First-principles data

At the BEEF-vdW on rev-vdW-DF2 geometries level, an ordered monolayer of the silanetriol C12H28O3Si (O-H* + R-Si(OH)3 → O-Si(OH)2R* + H2O, R = dodecyl) on α-cristobalite SiO<sub>2</sub>(101) with 4.9 Q³ silanols per nm² (remark: not checked against measurements; the silanes aren't cross-linked; a small difference, which magnifies errors) shows a differential reaction energy per molecule from 2.45 to 4.90 molecules/nm² (negative = favorable) of -0.9 eV.

According to RPBE//rev-vdW-DF2, the reaction Ti(cyclo[CCHCHCHCH])* → Ti* + cyclo[CCHCHCHCH]* on Si-terminated C54-TiSi2(111) precovered with 8.8 Si per nm² (surface cell area 1.36 nm²) (remark: this method puts whole depositions too far uphill) has a ΔE<sub>r</sub> (each adsorbed species calculated separately) of 1.75 eV.

At the LAK + defect scattering theory level, Lu on Al's site in Al2Lu in Fd-3m (remark: not checked against measurements) shows a Δρ<sub>0</sub>/c in the dilute limit of 36.4 μΩ cm per at.%.

At the DD-RSH-CAM level, a substitutional copper impurity at the tantalum site (Cu<sub>Ta</sub>) in B-tantala in C2/c (remark: the carriers may be the host's own; a charge may not be stable; a further charge may be stable; this method missed its lab check) shows a maximum stable charge state, q<sub>max</sub> of 4 e.

At the r2SCAN ΔSCF level, a Ga atom (neighbours O at 1.84, 1.86, 1.89 and 1.97 Å; nearest metal Zn at 3.02 Å; 2.04 Å from the defect) at an O vacancy (charge +2; the missing O was bonded to 2 Ga and 1 Zn; nearest metals Ga at 1.9 Å, Ga at 2.0 Å, Zn at 2.2 Å, Zn at 3.1 Å and Ga at 3.2 Å) in amorphous Ga-Zn-O with Ga:Zn = 1:1 (remark: not checked against measurements; a learned potential made the glass; without the cell's charged background, about 0.2 eV higher per unit of positive charge) shows a Ga 2p binding energy relative to the average for gallium in the defect-free film of 0.80 eV.

According to r²SCAN, ZnO (space group P63mc) doped with 2.6×10²¹ cm⁻³ I (6.25% of the O sublattice) (periodic dopant array, charge state q = 0, cell fixed to the undoped r2SCAN lattice, local symmetry 3m) (remark: not checked against measurements) has an average first-shell distance around iodine of 2.512 Å, a shortest bond length around I of 2.485 Å, a longest I nearest-neighbor bond length of 2.593 Å, an I off-centering distance of 0.23 Å and an avg. NN bond length of the replaced host atom (undoped) of 1.973 Å.

At the TASK on r2SCAN geometries level, InGaZnO4 (R3m) with Be on 6.25% of the Zn sites (7.7×10²⁰ cm⁻³) (crystal with Ga and Zn in separate layers, periodic array of neutral dopants, at the undoped r2SCAN lattice, no spin-orbit coupling) (remark: not checked against measurements) shows a conduction band velocity normalized to the undoped band's at the level one electron per dopant would reach (corrected for the dopant array's band folding) of 0.99, a Bloch spectral weight of the unfolded CB where E<sub>F</sub> would lie if each dopant donated one electron of 99 %, a Be character of the conduction band at the Fermi level corresponding to one electron per dopant of 0.1 % and a site-projected conduction-band weight (replaced atom, before doping, at the level reached with one electron per dopant) of 0.5 %.

According to ωB97X-D3(BJ), gaseous HfCl3(NSi2H6)⁻ (doublet, anion of: trichloro(disilylamido)hafnium) has a zero-point vibrational energy of 1.634 eV.

At the HSE level, interstitial potassium (K<sub>i</sub>) diffusion in o-hafnia in Pca2<sub>1</sub> (path: the lowest for long-range travel along one line, charge +1) (remark: a rival form or path lies close; not checked against measurements) shows a migration volume (positive if pressure raises the barrier) of 2.2 Å^3, a strain derivative of the migration barrier for biaxial strain in the (001) plane (tensile positive) of 69 meV/% and a strain coefficient of the migration energy under uniaxial tension along [100] of 49 meV/%.

At the HSE level, hexagonal AlSiSr in P-6m2 (DFT-r2SCAN optimised crystal structure) shows a ballistic-limit conductance per cross-sectional area, current crossing the (0001) plane of 0.295 ×10¹⁵ S/m², a ballistic-limit conductance per cross-sectional area, current crossing the (10-10) plane of 0.407 ×10¹⁵ S/m², a ballistic-limit conductance per cross-sectional area, current crossing the (11-20) plane of 0.403 ×10¹⁵ S/m² and a ballistic-limit conductance per cross-sectional area, current crossing the (10-11) plane of 0.378 ×10¹⁵ S/m².

At the ωB97M(2)//PBE0-D3(BJ) level, the gas-phase reaction SnCl3(NHtBu) → SnCl3(NH2) + Me2C=CH2 (remark: not checked against measurements) shows a ΔH‡ (298 K), one step of 272.6 kJ/mol.

According to HSE, a vacancy of O in monoclinic ZrO2 in P21/c (charge +1, spin 1/2, on the O site with 3 Zr at a mean 2.09 Å, about C1 symmetry, nucleus: Zr with 6 O at 2.04 to 2.26 Å, 3.47 Å from the atom with the most spin) (remark: hardly checked against measurements for such a metal; much of the isotropic part may be the PAW potential's error; the isotropic part is numerically unsure by about 3 MHz; the orbital term is left out, and may be large; the isotropic part lacks core polarization) has a smallest-magnitude principal value of the ⁹¹Zr hyperfine tensor of -12.7 MHz, an intermediate-magnitude principal value of the ⁹¹Zr hyperfine tensor of -18.8 MHz and a largest-magnitude principal value of the ⁹¹Zr hyperfine tensor of -46.7 MHz.